According to ωB97M-V//ωB97X-D3(BJ), the gas-phase ion-pair formation e⁻ + SnEt2 → SnEt⁺ + C2H5⁻ + e⁻ (remark: not checked against measurements) has a thermodynamic threshold (T = 0 K) of 9.05 eV.

At the LAK on r²SCAN geometries level, a Zn atom (bonded to 4 O at 1.88 to 2.27 Å) in InGaZnO4 (amorphous, low density, 4.75 g/cm³) (defect-free, quenched sample 5) (remark: such values missed their lab check; a learned potential made the glass) shows a zinc-67 quadrupolar coupling C_Q of -31.2 MHz.

At the scalar-relativistic MP2 level, an isolated pair of neutral Sc and Pb atoms (lowest electronic state found, relative to the separate atoms) (remark: not checked against measurements) shows an interaction potential at an internuclear distance of 0.45 Å of 3183.9 eV, an interaction potential at an internuclear distance of 0.5 Å of 2324.3 eV, an interaction potential at an internuclear distance of 0.6 Å of 1313.4 eV, an interaction potential at an internuclear distance of 0.7 Å of 763.9 eV, an interaction potential at an internuclear distance of 0.8 Å of 462.7 eV and an interaction potential at an internuclear distance of 0.9 Å of 292.9 eV.

According to HSE06, ScNi2Ga (Fm-3m, No. 225) (r2SCAN structure) has a G/A (ballistic) across (001) of 0.785 ×10¹⁵ S/m², a G/A (ballistic) across (110) of 0.880 ×10¹⁵ S/m² and a G/A (ballistic) across (111) of 0.945 ×10¹⁵ S/m².

At the r²SCAN on r²SCAN+rVV10 geometries level, an F atom (in F5Mo; bonded to Mo; one of 2 alike) of the adsorbed product of the step O-H* + MoF6 → O-MoF5* + HF on hydroxylated monoclinic HfO2(-111), with 2.3 terminal OH and 2.3 bridging OH per nm² (coverage 0.76 per nm²) (remark: the product may have lower forms) shows a ground-state Bader charge of F of -0.54 e, a q_Bader(F) with the core hole (hole charge included) of 0.06 e and an increase in the adsorbate's Bader electron population with the core hole (an overestimate of the charge transfer) of 0.38.

According to RPBE//rev-vdW-DF2, P2 adsorbed on the Al-terminated Al3Ta(110) surface (remark: the same calculation in rev-vdW-DF2 missed its lab check) has a formation energy referenced to gas-phase PH3 and H2 of -1.44 eV.

According to HISS, a Pd dopant on a Si site (Pd_Si) in beta-trisilicon tetranitride (P6_3/m, No. 176) (net spin 1 μB at charge -3 and 0 μB at charge -4) (remark: an unsure charge correction; such barriers missed their lab check, and real ones can be far lower) has a classical electron trapping barrier from configuration-coordinate potential energy curves, defect charge -3 before capture of 0.05 eV, a Marcus electron-capture barrier, q = -3 of 0.01 eV and a Marcus barrier for valence-band hole capture by the -4 charge state of 2.47 eV.

According to r2SCAN, a Ti dopant on an Al site (Ti_Al) in w-aluminium nitride (charge +1) has a mean Bader charge on 4 N atoms at 1.9 Å from the defect centre of -2.12 e, a N Bader charge (one atom, 3.0 Å from the defect center) of -2.40 e and a mean Bader charge on 10 Al atoms at 3.1 Å from the defect centre of 2.40 e.

At the r²SCAN+rVV10 level, the Ru/o-Hf0.5Zr0.5O2/Ru stack in short circuit ((111)-oriented Pca2_1 film, (0001)-oriented metal) (6 cation planes thick, ordered alloy, hcp Ru strained to fit the film, abrupt single-domain model, polarization counted from cubic fluorite, with 1/4 O added for each outermost cation at its top interface, at the top electrode) (remark: this method missed its lab check; includes any change in the interface's bonding) shows a ΔφBn on switching P from pointing toward the electrode to pointing away from it of -0.07 eV, an n-type SBH difference between polarization states (away from minus toward the electrode, scaled to large film thickness) of -0.07 eV and an eff. screening length of -0.009 Å.

At the HSE06 ΔSCF on r²SCAN geometries level, a N–S defect pair (N_Ge–S_Ge) in diamond-cubic germanium (at the measured lattice, charge +1, atom: S with 3 Ge at 2.40 Å, part of the defect) (remark: such values missed their lab check, which had only other elements; one k-point can split like atoms by about 0.3 eV) shows a S 2p core-level binding energy shift relative to substitutional S on the Ge site in charge state 0 of 0.47 eV.

According to binary-encounter-Bethe (BEB) theory on Hartree-Fock orbitals with an ωB97M-V threshold, gaseous SnMe2(NMe2) (name: (dimethylamido)dimethyltin) (remark: not checked against measurements) has a total ionisation cross section σ_ion for 50 eV electrons of 17.3 Å², a total ionisation cross section σ_ion for 70 eV electrons of 18.0 Å², a total ionisation cross section σ_ion for 100 eV electrons of 17.3 Å², a total ionisation cross section σ_ion for 200 eV electrons of 13.4 Å², a total ionisation cross section σ_ion for 500 eV electrons of 7.71 Å² and a total ionisation cross section σ_ion for 1000 eV electrons of 4.63 Å².

At the TASK on r²SCAN geometries level, heavily doped InGaZnO4 (R3m) in which 3.1×10²¹ strontium atoms per cm³ replace 25% of the zinc atoms (crystal with Ga and Zn in separate layers, periodic array of neutral dopants, at the undoped r2SCAN lattice, no spin-orbit coupling) (remark: not checked against measurements) shows a relative conduction band velocity at EF assuming one electron per dopant (doped over undoped, with the dopant-array band-folding correction) of 1.01, a fraction of spectral weight remaining in the unfolded conduction band at the one-electron-per-dopant filling level of 90 %, a fraction of conduction-band weight on strontium at the level one electron per dopant would fill to of 0.8 % and a projection of the pristine host conduction band onto the atom the dopant replaces, at the Fermi energy assuming one electron per dopant of 1.9 %.

According to r²SCAN with HSE06 band edges, Si on S's site in zinc-blende CdS (F-43m) (with the pure elements as reservoirs) (remark: not checked against measurements) has a formation energy with the Fermi level at midgap of 4.19 eV and a ground-state defect charge for EF − EV = Eg/2 of 2 e.

At the PBEsol level, Hf0.5Zr0.5O2 (polar orthorhombic Pca2₁) doped with Ga on 6.25% of the cation sublattice and charge-balanced by vacancies on 1.56% of O sites ((111) film at +1% biaxial strain, one quasi-random Hf15Zr15Ga2O63 cell, single domain, axis 1 the long one and 3 along the polarization as counted from fluorite) (remark: not checked against measurements) shows a stiffness tensor element c11 of 307 GPa, a stiffness tensor element c22 of 362 GPa, a stiffness tensor element c33 of 372 GPa, a stiffness tensor element c23 of 123 GPa, a stiffness tensor element c13 of 94 GPa and a stiffness tensor element c12 of 118 GPa.

According to PBE0-D3(BJ)//ωB97X-D3(BJ), the gas-phase dissociative electron attachment e⁻ + W(NtBu) → W + NtBu⁻ (remark: not checked against measurements; a ground state's spin is unsure) has a thermodynamic threshold (T = 0 K) of 4.77 eV.

At the r2SCAN level, a Se–Se defect pair (Se_Si–Se_Si) in diamond cubic elemental silicon (Fd-3m, No. 227) (net spin 0 μB at charge +2 and 1 μB at charge +1) (remark: such barriers missed their lab check, and real ones can be far lower) shows a Marcus electron-capture barrier, q = +2 of 1.37 eV, a hole capture barrier Eb (classical, CCD, initial charge state q = +1) of 1.54 eV and a Marcus barrier for valence-band hole capture by the +1 charge state of 1.73 eV.

According to r²SCAN+rVV10//rev-vdW-DF2, Al(N(CH3)2)2* → Al(N(CH3)2)* + N(CH3)2* on the Al/Rh-terminated RhAl(110) surface (remark: this method puts whole depositions too far uphill) has an energy change of the surface reaction, each species adsorbed on its own of 0.31 eV.

At the rev-vdW-DF2 level, the reaction Ru(C2H5)Cp(CO)* → Ru(C2H5)(CO)* + (Cp)* on Ru(0001) (remark: DFT didn't follow the whole path) shows a length of the breaking Ru-C bond in the transition state of 2.18 Å, a magnitude of the imaginary frequency at the transition state in the rigid-slab approximation of 68 1/cm, a total net Bader charge of the adsorbed species in the TS geometry of -0.48 e and a ZPE correction to Ea,fwd of -0.08 eV.

At the r²SCAN + harmonic transition-state theory level, V_N near the interfaces of Si3N4 on polar-terminated GaN (3.9 Å into the GaN from interface 1, the Ga face, (0001), of GaN against Si3N4, total charge +1, reaction: the N vacancy + H2 → 2 H on its cations) (remark: one path at one site in one model; only H's modes are counted; no tunnelling; not checked against measurements) shows a kH/kD for the reverse reaction at 125 °C of 1.4 and a kH/kD for the reverse reaction at 400 °C of 1.4.

According to r2SCAN, an O atom (neighbours Ga at 1.80 Å (which has 3 O), Ga at 1.91 Å (5 O), Zn at 1.95 Å (5 O); 2.93 Å from the defect) at an O vacancy holding one H (charge 0; as H on metal; the missing O was bonded to 3 Ga; nearest metals Ga at 1.9 Å, Ga at 1.9 Å, Ga at 2.0 Å, Ga at 3.6 Å and Zn at 3.7 Å) in amorphous Ga-Zn-O with Ga:Zn = 5:1 (remark: a learned potential made the glass; this form is never the stable one in HSE06) has a s-orbital spin population in the atom's PAW sphere of 0.005 electrons and a np↑ − np↓ within the atomic PAW sphere of 0.051 electrons.

At the r2SCAN level, P at the grain boundary of a Σ5 (001) twist bicrystal of fcc Cu (1.56 solute atoms per nm²) (remark: this method missed its lab check) shows an E_seg at the most stable site (reference: most stable site in bulk Cu, negative = bound) of -0.50 eV.

According to transition-state theory on rev-vdW-DF2//r²SCAN+rVV10, the reaction C3H9OSi* + H2O → C3H10OSi + OH* at a full inhibitor layer of (dimethylamino)trimethylsilane (bound by SiMe3(NMe2) + H* → SiC3H9* + C2H7N; 2.7 per nm²) on amorphous Al2O3 surface bearing 7.2 OH groups per nm² (1.11 nm² cell, gas at 10 Pa) (remark: r2SCAN+rVV10 missed its lab check on layers' densities and losses; a higher saddle may lie on the way; one patch of a glass that a learned potential made; other bonds change too; the slab has a lower form) has an Arrhenius Ea of the reaction from the adsorbed state at 250 °C of 1.13 eV, a log10(k/s⁻¹) from the adsorbed state at 250 °C of 1.7, a log10 of the reverse rate constant in s⁻¹ at 250 °C of 5.5 and a log10 of the reaction probability at 250 °C of -8.8.

According to r2SCAN, a vacancy–H defect pair (V_O–H_i) in α-quartz silicon(IV) oxide (P3_221, No. 154) (charge +1, C1 symmetry, local vibrational mode: the highest of 2 found about its light atoms, mainly a stretch of Si-H) (remark: further local modes may be missing) has a kinetic energy distribution (KED) fraction for the H atom in the defect of 0.97, a kinetic energy fraction of the mode localized on a Si neighbor at 1.47 Å from the defect H of 0.03 and an inclination to the c axis of the motion of the hydrogen atom in the defect of 67 deg.

At the r²SCAN-D4//ωB97X-D3(BJ) level, the gas-phase dissociative ionization e⁻ + AsCl3 → AsCl2 + Cl⁺ + 2 e⁻ (remark: not checked against measurements) shows a thermodynamic threshold (T = 0 K) of 16.20 eV.